## W(CO)6 adsorbed on fluorinated bixbyite In2O3(111) with 3.4 bridging F per nm², molecular adsorption, coverage 0.56 nm⁻²
r2SCAN+rVV10 results
shortest bond from adsorbate O to surface In: 2.60 angstrom
largest Δd(W-C) on adsorption: -0.030 angstrom
largest Δd(C-O) on adsorption: 0.013 angstrom